Calculated properties

* ordered InP₀.₇₅As₀.₂₅ [Cm, no. 8], +1% biaxial strain in the (001) plane: MACE-MPA-0 (machine-learned potential) strain energy per atom 1.626 meV/atom, ⟨σ∥⟩ (tension positive) 0.946 GPa
* Se₂Sn₃Te [P-3m1, no. 164]: PET-OMat-S (machine-learned potential) (remark: without LO-TO splitting) highest optical phonon frequency at Γ 152 cm⁻¹
* GeSi4C5 [Cm], -1.5% uniaxial strain along [010]: GGA-PBE mean atomic volume 10.7 Å3/atom
* h-BN [P6₃/mmc, no. 194], -0.8% uniaxial strain along [1-100]: SCAN electron effective mass 0.53 m0
* RuPdGe2 [P21], -1.2% biaxial strain in the (001) plane: MACE-MPA-0 (machine-learned potential) mean atomic volume 14.8 Å3/atom
* TiSnO4 [Pnc2], -0.8% uniaxial strain along [010]: HSE03 calculated bandgap energy 4.17 eV
* ordered Sb₀.₅P₁.₅Ga [Imm2, no. 44], at 8 GPa: GGA-PBEsol density 5.787 g/cm³, average nearest-neighbor distance 2.506 Å, average distance from the Sb site to its 4 nearest neighbors 2.577 Å
* LuSc3Mn4Si4 [Pm]: GGA-PBE mean atomic volume 16.3 Å3/atom
* Pb5Zr3Ti2O15 [R3m], +1.2% biaxial strain in the (0001) plane: GGA-PBE strain along the (0001) plane normal -0.769 %
* AuCuSn₂ [P3m1, no. 156], +1% uniaxial strain along [0001]: GGA-PBEsol mean atomic volume 20.4 Å3/atom
* BeHg₃Mg₃S₇ [R3m, no. 160], +1.5% biaxial strain in the (0001) plane: PET-OMAD-S (machine-learned potential) strain energy per atom 2.652 meV/atom, ⟨σ∥⟩ (tension positive) 1.252 GPa
* C₄MoTi₂Zr [C2/m, no. 12], +1.5% biaxial strain in the (001) plane: GGA-PBEsol mean atomic volume 10.8 Å3/atom